When cubic Ni6SnMn in Fm-3m, No. 225 is calculated with DFT-PBEsol, the magnetic moment per atom is 0.59 Bohr magnetons per atom.
We ran r²SCAN+rVV10 on the (100) facet of monoclinic Zn5Pd6Fe in C2/m, No. 12 (19.6 Å film) and found that its magnetic moment per atom is 0.30 Bohr magnetons per atom.
When Ta2Co3Al3 in P-4m2 is calculated with SOGGA, the magnetic moment per atom is 0.19 Bohr magnetons per atom.
When a film with its surfaces parallel to the (010) planes of Ga2IrO6 (about 10 Å thick (on the ordered crystal's own axes), with S for the outermost O) is calculated with DFT-HSE06, the magnetic moment per atom is 0.11 Bohr magnetons per atom.
We ran DFT-PBEsol on the (110) facet of tetragonal ZnPd2V in P4/mmm, No. 123 (7.7 Å film) and found that its magnetic moment per atom is 0.12 Bohr magnetons per atom.
When monoclinic AlCu4Co2 in Cm, No. 8 is calculated with DFT-HSE06, the magnetic moment per atom is 0.55 Bohr magnetons per atom.
When rhombohedral MnCoCa3O6 in R-3c, No. 167 is calculated with DFT-HSE06, the magnetic moment per atom is 0.55 Bohr magnetons per atom.
When the (001) facet of tetragonal AuCo8 in I4/mmm, No. 139 (3.5 Å film) is calculated with DFT-HSE06 (remark: doubtful: the cells may be in different spin or electronic states, so their differences needn't come from the stated change), the magnetic moment per atom is 1.83 Bohr magnetons per atom.
When the (10-10) facet of hexagonal GaMn3 in P6_3/mmc, No. 194 (13.2 Å film) is calculated with DFT-PBEsol (remark: not the ground state; doubtful: the cells may be in different spin or electronic states, so their differences needn't come from the stated change), the magnetic moment per atom is 0.28 Bohr magnetons per atom.
When the (100) facet of tetragonal CoIr8 in I4/mmm, No. 139 (8.0 Å film) is calculated with DFT-PBEsol, the magnetic moment per atom is 0.13 Bohr magnetons per atom.
When orthorhombic IrY2LaO7 in Cmcm, No. 63 is calculated with DFT-PBEsol, the magnetic moment per atom is 0.18 Bohr magnetons per atom.
We ran DFT-r2SCAN on the (100) facet of monoclinic Ni2Pt in C2/m, No. 12 (3.9 Å film) and found that its magnetic moment per atom is 0.88 Bohr magnetons per atom.
When rhombohedral PrCsS2 in R-3m, No. 166 is calculated with TASK, the magnetic moment per atom is 0.50 Bohr magnetons per atom.
When the (110) facet of tetragonal Au2MnMg in P4/mmm, No. 123 (9.1 Å film) is calculated with DFT-r2SCAN, the magnetic moment per atom is 1.13 Bohr magnetons per atom.
We ran DFT (LDA) on cubic AlPtFeHf in F-43m, No. 216 and found that its magnetic moment per atom is 0.24 Bohr magnetons per atom.
We ran r²SCAN+rVV10 on the (110) facet of tetragonal Al5Cu3NiCo in P4mm, No. 99 (4.1 Å film) and found that its magnetic moment per atom is 0.12 Bohr magnetons per atom.
When the (100) facet of orthorhombic Pd3Co3Fe in Imm2, No. 44 (4.0 Å film) is calculated with DFT (LDA), the magnetic moment per atom is 1.39 Bohr magnetons per atom.
We ran MVS on the (100) facet of tetragonal VSiSb in P4/nmm, No. 129 (3.5 Å film) and found that its magnetic moment per atom is 0.65 Bohr magnetons per atom.
When a film with its surfaces parallel to the (010) planes of CoFe3Mn (about 8 Å thick (on the ordered crystal's own axes), with Ni for the outermost Mn) is calculated with DFT-r2SCAN, the magnetic moment per atom is 2.45 Bohr magnetons per atom.
When the (110) facet of monoclinic Ga2MnO4 in C2/m, No. 12 (5.7 Å film) is calculated with DFT-PBEsol (remark: not the ground state), the magnetic moment per atom is 0.71 Bohr magnetons per atom.
When the (001) facet of orthorhombic PtU in Cmcm, No. 63 (7.9 Å film) is calculated with DFT (LDA), the magnetic moment per atom is 0.66 Bohr magnetons per atom.
We ran DFT-r2SCAN on the (001) facet of cubic CmAs in Fm-3m, No. 225 (14.5 Å film) and found that its magnetic moment per atom is 3.50 Bohr magnetons per atom.
When the (110) facet of cubic Cd2AgCe in Fm-3m, No. 225 (5.0 Å film) is calculated with DFT-PBEsol, the magnetic moment per atom is 0.27 Bohr magnetons per atom.
When Cs2KCr3Te6 in C2/m is calculated with DFT (LDA), the magnetic moment per atom is 0.75 Bohr magnetons per atom.